Computed values

* H at an interstitial site in amorphous InGaZnO₄ formed by cooling at 3 K/ps, charge -1, with H bonded to Zn at 1.59 Å, Zn at 2.19 Å, and 2.48 Å from the nearest O: r2SCAN meta-GGA (remark: a learned potential made the glass; this method's wavenumbers just missed their lab check) ω_max of H (harmonic) 1663 1/cm, Bader atomic charge of H -0.43 e